Calculated properties

We ran rev-vdW-DF2 on a sheet of Sb2SeTe2 in R3m (2 layers) (remark: doubtful) and found that its EA is 4.4 eV.
When a (110)-oriented surface of ordered Ti0.5Zr0.5N in P4/mmm (8.8 Å thick) is calculated with r2SCAN+SOC (remark: doubtful: it includes the strain energy of another functional's geometry), the surface energy per unit area is 1.5 J m-2.
We ran SevenNet-0 (machine-learned potential) on a neutral P vacancy in LaZnPO in Pmmn (under +0.5% of biaxial strain in the (100) plane (on the ordered crystal's own axes), 32-atom cell, from the pure elements) and found that its E_form is 2.0 eV.
We ran PBE on Cd substituting for Ga in InGaO3 in R-3 (1 in 8) and found that its total magnetic moment per cell is 0.999 μ_B and its max. atomic spin moment m_s is 0.100 μ_B.
When the neutral V_Mo defect in ε-MoO3 (32-atom cell, O-rich growth conditions) is calculated with rVV10, the E_form is 2.4 eV.
We ran PBEsol on Ba3In2O6 in I4/mmm and found that its ΔE_f is -2.2 eV/atom.
We ran PBEsol on a (110)-oriented surface of Fe2PtCo in Pmmm (6.3 Å thick) and found that its workfunction is 5.0 eV.
We ran PBEsol on a (101)-oriented surface of ordered W0.5Mo0.5Si2 in P4/mmm (8.9 Å thick) and found that its surface energy per unit area is 2.5 J m-2.
We ran PET-OMAD-S (machine-learned potential) on AuCu2Sn in Cmcm and found that its bulk modulus B_0 is 107 GPa.
When GeSiO4 in C2221 is calculated with PBE, the calculated widest gap in the density of states around E_F is 4.426 eV and the calculated ε(lowest unoccupied) − ε(highest occupied) is 4.426 eV.
We ran PBEsol on ordered In0.5Ga0.25Al0.25Sb in Pm and found that its cell parameter a is 6.307 Å, its unit-cell edge length b is 4.476 Å and its c lattice constant is 8.963 Å.
We ran HSEsol on the neutral V_Cr defect in CaCrF4 in I4/mcm (supercell of 24 atoms) and found that its calculated widest gap in the density of states around E_F is 2.910 eV, its calculated ε(lowest unoccupied) − ε(highest occupied) is 2.910 eV, its total magnetic moment per cell is 10 μ_B and its max. atomic spin moment m_s is 3.734 μ_B.
When HfPtSe2Te2 in Pm is calculated with LDA, the D(E) averaged from about 0.2 eV below to about 0.2 eV above E_F is 0.259 states/eV per atom.
We ran PET-OMat-S+D3(BJ) (machine-learned potential) on Sb substituting for S (site 1 of 3) in Zr2S3Se in P3m1 (1 in 12) and found that its substitution energy E_sub is 3.0 eV.
When the (100) surface of Ni3Fe in I4/mmm (5.3 Å film) is calculated with EAM (force field), the surface energy per unit area is 1.8 J m-2.
We ran HSE06@PBE on the neutral V_O defect (site 1 of 2) in Na2LiN3O6 in Cm (supercell of 24 atoms) and found that its calculated ε(lowest unoccupied) − ε(highest occupied) is 2.607 eV, its total magnetic moment per cell is 2 μ_B and its max. atomic spin moment m_s is 0.489 μ_B.